DFT results

Calculations on Au2Ni2O6Te [C2/m, no. 12] (cell parameters taken from Ag2Ni2TeO6) with DFT-PBEsol yield a total magnetic moment per atom of 0.35 Bohr magnetons per atom. With DFT-HSE06, we obtain for FeGa6Ge2 [P-62m, no. 189] a wavenumber of the lowest-lying optical phonon at the Brillouin zone centre (negative if imaginary) of 54.12 cm⁻¹. Calculations on Br4P3SbZn4 [Cm, no. 8] with rev-vdW-DF2 yield a volume of 25.8 Å3/atom. With MACE-MPA-0 (machine-learned potential), we obtain for Cd6Mg2Sr [Immm, no. 71] a formation energy from the elements of -0.15 eV/atom.